Formula  Space group  Case  Functional  Remark  Formation energy [eV/atom]  experimental value
TaVMo2P4  Pmm2  -  GGA-PBEsol  -  -0.9  -
Cu6SeS5  Cm  -  GGA-PBEsol  -  -0.2  -
CsRbBr2  P-3m1  -  r²SCAN  -  -2.1  -
HfTiMo2Si4  Pmm2  -  rev-vdW-DF2  -  -0.3  -
Ga2AlBi3  P-3m1  -  GGA-PBE  -  0.1  -
SrYIr4C4  F222  -  DFT-LDA  doubtful: it includes the strain energy of another functional's geometry  0.1  -
Mn2PtNi5  P4/mmm  -  SevenNet-l3i5 (machine-learned potential)  -  -0.1  -
Bi2TeSe  P3m1  -  revPBE+D3(BJ)  -  -0.3  -
BiPd  P63/mmc  -  GGA-PBE  -  -0.3  -
W2ReO9  Cmmm  -  AM05  doubtful: it includes the strain energy of another functional's geometry  -1.9  -
Na2NbNO6  R32  -  GGA-PBE  doubtful: it includes the strain energy of another functional's geometry  -1.4  -
Sr2TiSnO6  Fm-3m  -  MACE-MPA-0 (machine-learned potential)  -  -2.8  -
TiReS3Se  P3m1  -  PBE+D3(BJ)  -  -0.8  -
TaSi2  Cmcm  -  GGA-PBEsol  -  -0.3  TaSi2 (P6222): formation enthalpy -119.2 kJ/mol (298 K)
PbGeMo2Te6  R3  -  DFT-LDA  doubtful: it includes the strain energy of another functional's geometry  0.1  -
BeSnCTe  I212121  -  r2SCAN+D3(BJ)  doubtful: it includes the strain energy of another functional's geometry  0.4  -
MnAuP  P-62m  -  DFT-LDA  doubtful: it includes the strain energy of another functional's geometry  0.3  -
SnTiMoSe6  Cm  -  DFT-LDA  -  -0.6  -
PbS  Cmcm  -  MACE-MPA-0 (machine-learned potential)  doubtful: it includes the strain energy of another functional's geometry  -0.5  PbS (Fm-3m): formation enthalpy -100.4 kJ/mol (298 K)
TaReMo2P4  Pmm2  -  GGA-PBEsol  doubtful: it includes the strain energy of another functional's geometry  -0.7  -
NbMoO4  Cmmm  -  r2SCAN+D3(BJ)  doubtful: it includes the strain energy of another functional's geometry  -2.4  -
InSbSTe2  R3m  -  SevenNet-0+D3(BJ) (machine-learned potential)  -  -0.3  -
BiRuO3  R3m  -  MACE-MPA-0 (machine-learned potential)  -  -1.0  -
NbMo3N4  P-6m2  P-6m2 order with 6% unlike pairs  MACE-MPA-0 (machine-learned potential)  -  -0.5  -
K2CdSe2O6  R-3m  -  PW91  doubtful: it includes the strain energy of another functional's geometry  -1.3  -
Pb2InNbO6  P4/mmm  -  GGA-PBE  doubtful: it includes the strain energy of another functional's geometry  -1.7  -
KTi2TaO6  P4mm  -  MACE-MPA-0 (machine-learned potential)  not the ground state  -2.7  -
InAl4Sb5  Cm  -  GGA-PBEsol  -  -0.1  -
Li3AuCl4  I4/mmm  -  r²SCAN  doubtful: it includes the strain energy of another functional's geometry  -1.5  -
La3Ti2AlO9  P4/mmm  -  r²SCAN  doubtful: it includes the strain energy of another functional's geometry  -3.5  -
CoNi2Al3  P21/m  -  GGA-PBE  -  -0.6  -
Ba2HfPbO6  P4/mmm  -  GGA-PBE  -  -2.5  -